DFT results

amorphous Al2O3 with 7.2 F atoms/nm², surface Al atom (bonded to 4 O and F; 6.3 Å below the adsorbate-free surface's top heavy atom) beside reacted AlMe3 (split into C2H6Al (on F) and CH3 (on Al)), coverage = 0.90/nm2
functional: r2SCAN+rVV10
remark: one small patch, and a learned potential made the glass; the surface is metastable, as it has a lower form; other products may be lower
shortest Al-O bond distance: 1.78 angstrom
length of the longest aluminum–oxygen bond: 1.80 angstrom
Al–F bond length: 2.06 angstrom